{"compound": "ZnMgSe2", "space_group": "P-4m2, No. 115", "system": "Li_{Mg} defect, ordered structure, atoms exchanged with the bulk elements", "method": "DFT-HSE06", "remark": "not checked against measurements", "defect formation energy E^f for a mid-gap Fermi level [eV]": 0.89, "defect charge state q (E_F at midgap) [e]": -1, "defect formation energy ΔH_D,q (q = +1, E_F = E_V) [eV]": 1.46, "defect formation energy ΔH_D,q (q = -1, E_F = E_V) [eV]": 2.37}
{"compound": "Zn4SeS3", "space_group": "P-43m, No. 215", "system": "P_{Se} defect, ordered structure, atoms exchanged with the bulk elements", "method": "rev-vdW-DF2 with HSE06 band edges", "remark": "not checked against measurements", "defect formation energy E^f for a mid-gap Fermi level [eV]": 1.42, "defect charge state q (E_F at midgap) [e]": -1}
{"compound": "YAl3N4", "space_group": "Cm", "system": "Ce on Al's site, an ordered alloy, on the 2a site with 4 N neighbours at a mean 1.96 Å, with the pure elements as reservoirs", "method": "rev-vdW-DF2 with HSE06 band edges", "remark": "not converged with the cell's size; not checked against measurements", "defect formation energy E^f for a mid-gap Fermi level [eV]": 0.77, "defect charge state q (E_F at midgap) [e]": 1}
{"compound": "YAG (Y3Al5O12)", "space_group": "Ia-3d", "system": "Cd on Al's site, on the 16a site with 6 O neighbours at a mean 1.92 Å, with the pure elements as reservoirs", "method": "DFT-HSE06", "remark": "a lower state may be missing; not checked against measurements", "defect formation energy E^f for a mid-gap Fermi level [eV]": 6.38, "defect charge state q (E_F at midgap) [e]": -1, "defect formation energy ΔH_D,q (q = +1, E_F = E_V) [eV]": 7.59, "defect formation energy ΔH_D,q (q = 0, E_F = E_V) [eV]": 8.41, "defect formation energy ΔH_D,q (q = -1, E_F = E_V) [eV]": 9.53}
{"compound": "Ge4SeS3", "space_group": "P-1, No. 2", "system": "F_{Se} defect, ordered structure, atoms exchanged with the bulk elements", "method": "rev-vdW-DF2 with HSE06 band edges", "remark": "not checked against measurements", "defect formation energy E^f for a mid-gap Fermi level [eV]": -1.69, "defect charge state q (E_F at midgap) [e]": 1}
{"compound": "zinc-blende ZnS", "system": "Cl_{S} defect, chemical potentials referenced to the elemental phases", "method": "r²SCAN with HSE06 band edges", "remark": "not checked against measurements", "defect formation energy E^f for a mid-gap Fermi level [eV]": 0.12, "defect charge state q (E_F at midgap) [e]": 1}
{"compound": "AlInP2", "space_group": "P-4m2, No. 115", "system": "Cl_{i} defect, chemical potentials referenced to the elemental phases", "method": "r²SCAN with HSE06 band edges", "remark": "a lower state may be missing; not checked against measurements", "defect formation energy E^f for a mid-gap Fermi level [eV]": 1.45, "defect charge state q (E_F at midgap) [e]": 1}
{"compound": "AlGa3P4", "space_group": "P-43m, No. 215", "system": "Mo_{Ga} defect, ordered alloy, under the most favorable growth conditions for the defect, Δμ_Mo = -0.47 eV and Δμ_Ga = -0.1 eV relative to the elemental phases", "method": "r²SCAN with HSE06 band edges", "remark": "not checked against measurements", "defect formation energy E^f for a mid-gap Fermi level [eV]": 2.86}
{"compound": "Ge4Se3S", "space_group": "P-1", "system": "Sb on Ge's site, an ordered alloy, on the 2i site with 1 S + 2 Se neighbours at a mean 2.53 Å, with the pure elements as reservoirs", "method": "r²SCAN+rVV10 with HSE06 band edges", "remark": "not checked against measurements", "defect formation energy E^f for a mid-gap Fermi level [eV]": 0.47, "defect charge state q (E_F at midgap) [e]": 1}
{"compound": "trigonal Te", "space_group": "P3121", "system": "interstitial K, with the pure elements as reservoirs", "method": "DFT-HSE06", "remark": "an unsure finite-size correction; a lower state may be missing; not checked against measurements", "defect formation energy E^f for a mid-gap Fermi level [eV]": 0.06, "defect charge state q (E_F at midgap) [e]": 1, "defect formation energy ΔH_D,q (q = +1, E_F = E_V) [eV]": -0.24}
{"compound": "rock-salt PbSe", "system": "Cu_{i} defect, chemical potentials referenced to the elemental phases", "method": "rev-vdW-DF2 with HSE06 band edges", "remark": "a lower state may be missing; not checked against measurements", "defect formation energy E^f for a mid-gap Fermi level [eV]": 0.86, "defect charge state q (E_F at midgap) [e]": 1}
{"compound": "InAl3P4", "space_group": "P-43m", "system": "Au on Al's site, an ordered alloy, with the pure elements as reservoirs", "method": "rev-vdW-DF2 with HSE06 band edges", "remark": "not checked against measurements", "defect formation energy E^f for a mid-gap Fermi level [eV]": 2.75, "defect charge state q (E_F at midgap) [e]": -1}